Calculated properties

SiI3N(CH3)2 bound to the Si-terminated (210) face of TiSi (unit cell with b < c < a) | detailed balance with unit sticking on rev-vdW-DF2 (remark: this method missed its lab check on binding energies) | log10 of the desorption rate constant in s⁻¹ at 200 °C: 4.5 | log10 of the desorption rate constant in s⁻¹ at 300 °C: 6.9 | log10 of the desorption rate constant in s⁻¹ at 400 °C: 8.5
the gas-phase reaction Zr(SiCl3)(NMe2)3 → Zr(NMe2)3 + SiCl3 | a collision-limit estimate on CCSD(T)//PBE0-D3(BJ) (remark: not checked against measurements) | upper bound on log10(k∞/s⁻¹) at 200 °C: -16.5 | upper bound on log10(k∞/s⁻¹) at 300 °C: -10.1 | upper bound on log10(k∞/s⁻¹) at 400 °C: -5.6
a-MoO3 with 4.1 OH/nm² (Mo native oxide model), reaction [C6H6N]* + HfCl4 → Cl* + [C6H6N]HfCl3 at a full inhibitor layer of aniline (bound by aniline + OH* → C6H6N* + H2O; 2.7 per nm²), surface cell area 1.46 nm², p = 10 Pa | transition-state theory on r2SCAN+rVV10 (remark: not checked against measurements; from a constrained structure, not a true saddle; one patch of a glass that a learned potential made; the products lie above the transition state; with estimated vibrations) | log10 of the first-order pre-exponential factor for reaction of the adsorbed species in s⁻¹ at 250 °C: 13.1 | base-10 logarithm of the unimolecular rate constant from the adsorbed state in s⁻¹ at 250 °C: -2.2
S solute at the fcc Cu Σ3 (111)[1-10] STGB (coherent twin), solute coverage 1.51 atoms/nm² | r2SCAN (remark: this method missed its lab check; the solute's site lies off the boundary plane) | energy change on moving the solute from its most stable bulk Cu site to the most stable segregation site (negative if bound): -0.01 eV
gas-phase dissociative ionization e⁻ + WMe4 → WMe3 + CH3⁺ + 2 e⁻ | PBE0-D3(BJ)//ωB97X-D3(BJ) (remark: not checked against measurements) | 0 K thermochemical limit for the reaction: 12.92 eV
amorphous InGaZnO4 of low density (5.24 g/cm³), In atom (bonded to 5 O and 1 H; to 5 O without the defect; 1.94 Å from the defect) at an O vacancy holding one H (charge +1; as H on metal; the missing O was bonded to 1 In, 1 Ga and 1 Zn; nearest metals Zn at 1.8 Å, In at 2.0 Å, Ga at 2.8 Å, Zn at 3.0 Å and Zn at 3.3 Å) | LAK on r2SCAN geometries (remark: such values missed their lab check, which had only other elements; a learned potential made the glass; the structure isn't a minimum in HSE06) | ¹¹⁵In C_Q: -182 MHz
Si, substitutional Zn impurity complexed with C at an interstitial site (Zn_Si–C_i), charge -1, spin 1/2, about C2v symmetry, nucleus: Si with 1 C at 1.80 Å and 3 Si at 2.33 to 2.46 Å, 1.8 Å from the atom with the most spin, mean of 2 alike | r2SCAN on HSE06 geometries (remark: a lower, rearranged state exists) | integrated spin magnetization in the atom's Voronoi volume: 0.005 electrons
MoO(PhEt) adsorbed on Mo(321), PhEt: ethylbenzene | rev-vdW-DF2 | adsorbate net charge from Bader charge analysis: -1.90 e | ΔWF on adsorption, 1.67 nm² per adsorbate: -0.42 eV | highest adsorbate normal-mode frequency (harmonic approximation): 3075 1/cm
clean (100) surface of TiN, O atom (bonded to H and C, and to Ti of the surface) of intact adsorbed MeOH, coverage 0.86 × 10¹⁴ cm⁻² | PBEsol ΔSCF on r2SCAN+rVV10 geometries (remark: its lab check passed, but had no case like this) | binding energy Eb of the oxygen 1s level with respect to the Fermi energy after calibration to one experimental line: 534.32 eV
α-cristobalite SiO2(101) terminated by 4.9 non-geminal single silanol groups per nm², reaction O-Co(C5H5)* + H2O + H2O → O-Co(OH)* + CpH + H2O (co-reactant's ligand exchange; following O-H* + CoCp2 → O-Co(C5H5)* + CpH; the grafted Co is bonded to one O and one OH of the surface), cell cross-section 1.63 nm² parallel to the surface | HSE06-D3(BJ)//r2SCAN+rVV10 (remark: r2SCAN+rVV10 missed its lab check on barriers; a spin crossing wasn't calculated; the reference surface isn't in its lowest form; the reference surface relaxed to a lower form) | activation energy with respect to the adsorbed reactant: 1.98 eV | ETS − E(separated reactants): 0.45 eV | ΔE‡_rev (adsorbed products): 0.66 eV | overall reaction barrier, maximum energy rise from any state to a subsequent state, including product desorption: 2.06 eV
reaction Ru(dmbd)(CO)3* → Ru(CH3C(CH)C(CH2)CH3)(CO)3* + H* on Ru(0001) precovered with 7.5 O per nm², 1.59 nm² cell, dmbd: 2,3-dimethylbutadiene | optB88-vdW//rev-vdW-DF2 (remark: the same calculation in rev-vdW-DF2 missed its lab check on clean surfaces' barriers) | apparent activation barrier, referenced to the gas-phase reactant: -1.27 eV
SiI3OC(CH3)(CHC(CH3)(O)) on the Co/Si-terminated CoSi(100) surface | r2SCAN+rVV10//rev-vdW-DF2 (remark: the same calculation in rev-vdW-DF2 missed its lab check; a lower, chelated state may have been missed; the slab's lower magnetic state isn't used) | E_ads (negative if bound): -3.00 eV | ΔEf (references: CH4(g), H2O(g), SiH4(g), HI(g), H2(g)): 0.49 eV